With r²SCAN+rVV10, we obtain for hexagonal cesium cerium sulfide CsCeS$_{2}$ (space group P6$_{3}$/mmc) a Ce–S nearest-neighbor distance of 2.88 angstrom and a Cs–S nearest-neighbor distance of 3.50 angstrom.
Calculations on tetragonal Ti-Cu-Au compound Ti$_{4}$Cu$_{3}$Au (space group P4mm) with r2SCAN yield a Ti–Cu nearest-neighbor distance of 2.62 angstrom, a minimum Cu–Cu interatomic distance of 2.63 angstrom, a Cu–Au nearest-neighbor distance of 2.64 angstrom and a Ti–Au nearest-neighbor distance of 2.68 angstrom.
Calculations on orthorhombic KCuCm$_{2}$Se$_{4}$ (space group Cmcm) with r²SCAN+rVV10 yield a Cu–Se nearest-neighbor distance of 2.45 angstrom, a minimum Cm–Se interatomic distance of 2.85 angstrom and a K–Se nearest-neighbor distance of 3.22 angstrom.
Calculations on orthorhombic barium gallium zirconium telluride Ba$_{2}$GaZrTe$_{5}$ (space group Cmc2$_{1}$) with r²SCAN+rVV10 yield a Ga–Te nearest-neighbor distance of 2.59 angstrom, a Zr–Te nearest-neighbor distance of 2.84 angstrom and a Ba–Te nearest-neighbor distance of 3.45 angstrom.
Calculations on rhombohedral Y-Rh-Sn compound Y$_{3}$Rh$_{4}$Sn (space group R$\bar{3}$m) with r2SCAN yield an Y–Rh nearest-neighbor distance of 2.81 angstrom and a Rh–Sn nearest-neighbor distance of 2.86 angstrom.
Calculations on Sc2CoZn (space group P4/mmm) with r2SCAN yield a Sc–Co nearest-neighbor distance of 2.73 angstrom and a Sc–Zn nearest-neighbor distance of 2.90 angstrom.
Calculations on monoclinic tantalum cobalt boride TaCo$_{2}$B (space group P2$_{1}$/c) with r2SCAN yield a Co–B nearest-neighbor distance of 2.08 angstrom and a Ta–B nearest-neighbor distance of 2.43 angstrom.
With r²SCAN+rVV10, we obtain for C7H5Cl2NO (space group Cc) a H–N nearest-neighbor distance of 1.03 angstrom, a C–H nearest-neighbor distance of 1.08 angstrom, a C–O nearest-neighbor distance of 1.23 angstrom, a C–N nearest-neighbor distance of 1.34 angstrom, a minimum C–C interatomic distance of 1.38 angstrom and a C–Cl nearest-neighbor distance of 1.73 angstrom.
Calculations on orthorhombic AlIn$_{2}$Pt$_{2}$PdHf$_{3}$ (space group Amm2) with r2SCAN yield a Pd–Al nearest-neighbor distance of 2.50 angstrom, a Pt–Al nearest-neighbor distance of 2.64 angstrom, a Pd–In nearest-neighbor distance of 2.70 angstrom and a Hf–Pt nearest-neighbor distance of 2.76 angstrom.
With r²SCAN+U, we obtain for monoclinic silver vanadium oxide AgV$_{6}$O$_{15}$ (space group Cm) a V–O nearest-neighbor distance of 1.56 angstrom and an Ag–O nearest-neighbor distance of 2.42 angstrom.
With r²SCAN+U, we obtain for monoclinic Mn$_{5}$(SO$_{3}$)$_{2}$(SO$_{4}$)(OH)$_{4}$·2H$_{2}$O (space group P2$_{1}$/m) a H–O nearest-neighbor distance of 0.97 angstrom, a S–O nearest-neighbor distance of 1.48 angstrom and a Mn–O nearest-neighbor distance of 2.09 angstrom.
Calculations on tetragonal iron nickel iridium silicide Fe$_{4}$NiIrSi$_{2}$ (space group P$\bar{4}$m2) with r2SCAN yield a minimum Fe–Fe interatomic distance of 2.44 angstrom, a Fe–Ni nearest-neighbor distance of 2.44 angstrom, a Fe–Si nearest-neighbor distance of 2.45 angstrom and an Ir–Si nearest-neighbor distance of 2.51 angstrom.
Calculations on hexagonal AlV$_{4}$C$_{2}$S (space group P$\bar{6}$m2) with r2SCAN yield a V–C nearest-neighbor distance of 2.01 angstrom, a V–S nearest-neighbor distance of 2.39 angstrom and a V–Al nearest-neighbor distance of 2.75 angstrom.
Calculations on Bi$_2$Au$_2$K$_3$Rb (space group Pm) with r²SCAN+rVV10 yield an Au–Bi nearest-neighbor distance of 2.74 angstrom, a K–Au nearest-neighbor distance of 3.50 angstrom and a Rb–Au nearest-neighbor distance of 3.60 angstrom.
Calculations on Cu3Ag (space group C2/c) with r2SCAN yield a minimum Cu–Cu interatomic distance of 2.49 angstrom and a Cu–Ag nearest-neighbor distance of 2.60 angstrom.
Calculations on hexagonal strontium rhodium antimonide Sr$_{6}$RhSb$_{2}$ (space group P$\bar{6}$2m) with r²SCAN+rVV10 yield a Sr–Rh nearest-neighbor distance of 3.18 angstrom and a Sr–Sb nearest-neighbor distance of 3.36 angstrom.
Calculations on monoclinic Cr-Pd-Cu compound CrPd$_{7}$Cu$_{4}$ (space group C2/m) with r2SCAN yield a minimum Cu–Cu interatomic distance of 2.51 angstrom, a Cr–Pd nearest-neighbor distance of 2.53 angstrom and a Pd–Cu nearest-neighbor distance of 2.53 angstrom.
Calculations on Ca3(SO4)3·2H2O (space group C2) with r2SCAN yield a H–O nearest-neighbor distance of 0.97 angstrom, a S–O nearest-neighbor distance of 1.47 angstrom and a Ca–O nearest-neighbor distance of 2.40 angstrom.
Calculations on orthorhombic Sr-Zn compound Sr$_{3}$Zn$_{8}$ (space group Immm) with r2SCAN yield a minimum Zn–Zn interatomic distance of 2.54 angstrom and a Sr–Zn nearest-neighbor distance of 3.35 angstrom.
With r²SCAN+rVV10, we obtain for rhombohedral Ti$_{2}$SbSe$_{2}$ (space group R$\bar{3}$m) a Ti–Se nearest-neighbor distance of 2.52 angstrom and a Ti–Sb nearest-neighbor distance of 2.85 angstrom.
Calculations on tetragonal HfGeVO$_{6}$ (space group P4$_{2}$nm) with r²SCAN+U yield a Ge–O nearest-neighbor distance of 1.89 angstrom, a V–O nearest-neighbor distance of 1.92 angstrom and a Hf–O nearest-neighbor distance of 2.04 angstrom.
With r2SCAN, we obtain for orthorhombic Ba-La-Ag-Al compound BaLaAg$_{5}$Al$_{5}$ (space group Pmmm) a minimum Al–Al interatomic distance of 2.73 angstrom, an Ag–Al nearest-neighbor distance of 2.74 angstrom, a Ba–Ag nearest-neighbor distance of 3.20 angstrom and a La–Ag nearest-neighbor distance of 3.26 angstrom.
With r2SCAN, we obtain for CrNiRu (space group P21/m) a minimum Ni–Ni interatomic distance of 2.48 angstrom and a Cr–Ru nearest-neighbor distance of 2.50 angstrom.
Calculations on Ba2 Ca1 Ce1 Cu2 Gd2 O14 Ti2 (space group #99) with r²SCAN+U yield a Ti–O nearest-neighbor distance of 1.85 angstrom, a Cu–O nearest-neighbor distance of 1.95 angstrom, a Gd–O nearest-neighbor distance of 2.10 angstrom, a Ce–O nearest-neighbor distance of 2.26 angstrom, a Ca–O nearest-neighbor distance of 2.31 angstrom and a Ba–O nearest-neighbor distance of 2.77 angstrom.